DFT results

We ran r2SCAN meta-GGA on an H atom (neighbours Zn at 1.80 Å (which has 3 O), In at 1.87 Å (4 O); nearest O at 2.79 and 2.91 Å) at an O vacancy holding one H (charge 0; as H on metal; the missing O was bonded to 2 In and 1 Zn; nearest metals Zn at 1.9 Å, In at 2.2 Å, In at 2.2 Å, In at 3.2 Å and Zn at 3.2 Å) in InGaZnO₄ in a low-density amorphous state at 5.53 g/cm³ (remark: not checked against measurements; a learned potential made the glass; it may ionize in a larger cell; this form is never the stable one in HSE06) and found that its ¹H isotropic hyperfine coupling constant is 41.4 MHz, its principal value of A(¹H) with the smallest magnitude is 37.2 MHz, its ¹H hyperfine interaction along the principal axis of second-strongest coupling is 37.8 MHz and its principal value of A(¹H) with the largest magnitude is 49.3 MHz.